{"formula": "Al2 Ni1 O4", "sg": "I4_1/amd", "xc": "r²SCAN", "electronic density of states near the Fermi level (within about 0.4 eV) [states/eV per atom]": 0.432, "DOS spin polarization near EF [%]": -100, "largest on-site spin moment [μ_B]": 1.644}